CF3COOH adsorbed on amorphous SiO2 with 4.1 Si-CH3 per nm², coverage 0.69 per nm², intact by HSE06-D3//r2SCAN+rVV10 (remark: not checked against measurements; one small patch, and a learned potential made the glass) -> adsorption energy (negative if bound) -0.60 eV
HNMe2 adsorbed on Si(100)-(2×1), with one F on each dimer atom, coverage 0.85 per nm², intact by ωB97M-V//r2SCAN+rVV10 (remark: not checked against measurements) -> adsorption energy (negative if bound) -0.80 eV
SF4 adsorbed on the clean α-Al2O3(0001) surface, coverage 0.73 per nm², intact by ωB97M-V//r2SCAN+rVV10 (remark: not checked against measurements; partly dissociated, with a bond stretched by over 18%; at best metastable, as a reacted form is lower in r2SCAN+rVV10) -> adsorption energy (negative if bound) -1.68 eV
aniline adsorbed on a free monolayer of MoS2, with one top S in 16 missing, coverage 0.72 per nm², intact by HSE06-D3//r2SCAN+rVV10 (remark: not checked against measurements) -> adsorption energy (negative if bound) -0.84 eV
Al(CH3CH(CH2)CH3)2(CH3CH(CH3)O) adsorbed on Al-terminated γ-TiAl(110) by RPBE//rev-vdW-DF2 (remark: the same calculation in rev-vdW-DF2 missed its lab check; some starts fell apart, so it may be short-lived) -> adsorption energy (negative if bound) -0.29 eV, formation energy (against Al(s), CH4(g), H2O(g) and H2(g)) 8.07 eV
one more CH3 adsorbate on a Mo(110) slab preloaded with 7.1 CH3 per nm², 1.12 nm² cell by RPBE//rev-vdW-DF2 (remark: the same calculation in rev-vdW-DF2 missed its lab check on clean surfaces) -> adsorption energy (negative if bound) -1.05 eV, change in adsorption energy from the clean surface (positive if weaker) 0.99 eV
HfCl4 adsorbed on the (0001) face of β-Si3N4 carrying 6.0 × 10¹⁴ cm⁻² NH2 and 6.0 × 10¹⁴ cm⁻² NH, coverage 0.67 per nm², intact by RPA+rSE@PBEsol//r2SCAN+rVV10 (remark: not checked against measurements) -> adsorption energy (negative if bound) -1.37 eV
CF3COOH adsorbed on bare NiSi(010), in the setting Pnma, whose b is the shortest axis, coverage 0.89 per nm², intact by vdW-DF2 (remark: not checked against measurements; the thin slab distorts; the surface is metastable, as it has a lower form; at best metastable, as a reacted form is lower in r2SCAN+rVV10) -> adsorption energy (negative if bound) -1.43 eV
acetone adsorbed on bare Ge(100), with buckled dimers (p(2×2)), coverage 0.78 per nm², intact by RPBE-D3//r2SCAN+rVV10 (remark: the same calculation in r2SCAN+rVV10 missed its lab check) -> adsorption energy (negative if bound) -0.42 eV
Mo((CH3)3CN)2(N(CH3)2)2 adsorbed on Mo/Si-terminated tetragonal MoSi2(110) by RPBE//rev-vdW-DF2 (remark: the same calculation in rev-vdW-DF2 missed its lab check) -> adsorption energy (negative if bound) 0.59 eV, formation energy (against Mo(s), CH4(g), NH3(g) and H2(g)) 13.58 eV
adsorbed CO on Al-terminated RuAl(100) carrying 5.6 pre-adsorbed C per nm², 1.07 nm² cell by optB88-vdW//rev-vdW-DF2 (remark: the same calculation in rev-vdW-DF2 missed its lab check on clean surfaces; the surface itself rearranges) -> adsorption energy (negative if bound) -1.08 eV, change in adsorption energy from the clean surface (positive if weaker) -0.21 eV
GeH4/a-InGaZnO4, clean amorphous surface, coverage 0.86 per nm², intact by HSE06-D3//r2SCAN+rVV10 (remark: not checked against measurements; one small patch, and a learned potential made the glass) -> adsorption energy (negative if bound) -0.66 eV
SiH4/fluorinated w-ZnO(10-10) (11.9 F nm⁻²), coverage 0.75 per nm², intact by HSE06-D3//r2SCAN+rVV10 (remark: not checked against measurements; the surface is metastable, as it has a lower form) -> adsorption energy (negative if bound) -0.34 eV
CO on clean Ru(0001), coverage 0.99 per nm², intact by r2SCAN+rVV10 (remark: this method missed its lab check) -> adsorption energy (negative if bound) -2.21 eV
InMe3 adsorbed on bare Cu(111), coverage 1.14 per nm², intact by rev-vdW-DF2 (remark: the same calculation in r2SCAN+rVV10 missed its lab check; at best metastable, as a reacted form is lower in r2SCAN+rVV10) -> adsorption energy (negative if bound) -0.83 eV
SiH2Cl2/Si0.5Ge0.5(100)-p(2×2), bare surface, buckled dimers, coverage 0.82 per nm², intact by r2SCAN+rVV10 (remark: this method missed its lab check; one random arrangement of the alloy; at best metastable, as a reacted form is lower in r2SCAN+rVV10) -> adsorption energy (negative if bound) -0.45 eV
HCl on Si-terminated CoSi2(111) with a preadsorbed SiCl density of 5.4 × 10¹⁴ cm⁻², 1.12 nm² cell by rev-vdW-DF2 (remark: this method missed its lab check on clean surfaces) -> adsorption energy (negative if bound) -0.31 eV, change in adsorption energy from the clean surface (positive if weaker) -0.09 eV
Al(C2H5)3 adsorbed on Al-terminated θ-CuAl2(001) precovered with 1.1 dmap per nm², 1.83 nm² cell, dmap: 1-dimethylamino-2-propoxide by RPBE//rev-vdW-DF2 (remark: the same calculation in rev-vdW-DF2 missed its lab check on clean surfaces; it may split as it lands) -> adsorption energy (negative if bound) 0.08 eV
Si(OEt)4 adsorbed on hydroxylated monoclinic ZrO2(-111), with 4.5 bridging OH per nm², coverage 0.75 per nm², intact by RPBE-D3//r2SCAN+rVV10 (remark: not checked against measurements; a bond of the surface opens) -> adsorption energy (negative if bound) -1.87 eV
MgCp2 adsorbed on AlN(0001), with NH2 on three in four of the top Al atoms and NH3 on the rest, coverage 1.00 per nm², intact by HSE06-D3//r2SCAN+rVV10 (remark: not checked against measurements; the slab has an unscreened polarization field) -> adsorption energy (negative if bound) -0.55 eV
Ni(acac)2 adsorbed on Al/Ni-terminated NiAl(110) precovered with 1.2 acac per nm², 1.64 nm² cell, acac: acetylacetonate by r2SCAN+rVV10//rev-vdW-DF2 (remark: the same calculation in rev-vdW-DF2 missed its lab check on clean surfaces) -> adsorption energy (negative if bound) -2.33 eV, change in adsorption energy from the clean surface (positive if weaker) 0.02 eV
benzotriazole adsorbed on bare Rh(111), coverage 1.01 per nm², intact by rev-vdW-DF2 (remark: the same calculation in r2SCAN+rVV10 missed its lab check) -> adsorption energy (negative if bound) -2.59 eV
CpH adsorbed on Al-terminated Al3Ti(110) by r2SCAN+rVV10//rev-vdW-DF2 (remark: the same calculation in rev-vdW-DF2 missed its lab check) -> adsorption energy (negative if bound) -0.85 eV, formation energy (against CH4(g) and H2(g)) 5.91 eV
Cl2 adsorbed on 4H-SiC(0001) with monolayer H termination of the top Si atoms, coverage 1.02 per nm², intact by r2SCAN+rVV10 (remark: not checked against measurements) -> adsorption energy (negative if bound) -0.17 eV